| Formula | Symmetry | Case | Functional | Result |
|---|---|---|---|---|
| copper mercury indium sulfide Cu<sub>2</sub>HgIn<sub>2</sub>S<sub>5</sub> | Cm, #8 | (010) facet, 5.9 Å thick layer | HISS | calculated smallest direct gap 0.808 eV |
| ZnTiSiO<sub>5</sub> | Cc, #9 | Sb<sub>Si</sub> defect, substituted fraction x = 1/4 | r²SCAN | calculated widest DOS gap near the Fermi level E<sub>F</sub> 1.714 eV; calculated gap between the highest occupied and lowest unoccupied levels 0.836 eV |
| tetragonal germanium phosphide | - | H<sub>i</sub><sup>0</sup> defect, 32 atoms/cell | r²SCAN | greatest distance moved by any host atom 0.731 Å |
| Y<sub>3</sub>Pd<sub>2</sub>Ga intermetallic | P4/mmm, #123 | - | HSE | electronic DOS in a window of about ±0.4 eV centered on the Fermi energy 0.461 states/eV per atom |
| rubidium niobium sulfide RbNbS<sub>3</sub> | Cmc2<sub>1</sub>, #36 | - | TASK | calculated band gap 0.0 eV |
| Ta<sub>4</sub>AuSiC<sub>2</sub> | P-6m2, #187 | Cd<sub>Au</sub> defect, substituted fraction x = 1/4 | vdW-DF-C09 | electronic DOS in a window of about ±0.4 eV centered on the Fermi energy 0.424 states/eV per atom |
| 2H-ScCuO2 | P63/mmc | Nb substituting for Cu, 1 in 8 | r²SCAN | total spin magnetic moment of the cell 2 μB |
| Al<sub>2</sub>InGaTe<sub>2</sub>Se<sub>2</sub> | Pm, #6 | - | r²SCAN+D3(BJ) | conduction-band effective mass 0.17 m₀ |
| SrCaMg<sub>4</sub>Al<sub>4</sub>N<sub>8</sub> | P1, #1 | - | HSE | ΔH<sub>f</sub> -1.2 eV per atom |
| hafnium aluminum phosphide Hf<sub>4</sub>AlP | I422, #97 | Ti<sub>Hf</sub> defect, substituted fraction x = 1/16 | optPBE-vdW | electronic DOS in a window of about ±0.4 eV centered on the Fermi energy 0.516 states/eV per atom |
| KLi<sub>2</sub>SbSe<sub>4</sub> | I-42m, #121 | (100) facet, 10.5 Å thick layer | r²SCAN | conduction band minimum below the vacuum level 4.3 eV |
| titanium niobium oxide TiNbO<sub>4</sub> | Pmma, #51 | (100) facet, 7.8 Å thick layer | GGA-PBEsol | net magnetic moment μ 0.2 μ_B/atom |
| aluminum gallium telluride AlGaTe<sub>5</sub> | Cmc2<sub>1</sub>, #36 | - | rev-vdW-DF2 | calculated band gap 0.7 eV |
| LaNi<sub>2</sub>Al<sub>5</sub> intermetallic | Immm, #71 | (010) facet, 7.0 Å thick layer | HSE | vacuum work function 3.9 eV |
| yttrium silver selenide YAgSe<sub>2</sub> | P-3m1, #164 | (11-20) facet, 16.1 Å thick layer | DFT-LDA | calculated smallest direct gap 1.407 eV |
| InGa3AlSb5 | Cm | - | GGA-PBEsol | ΔH<sub>f</sub> -0.1 eV per atom |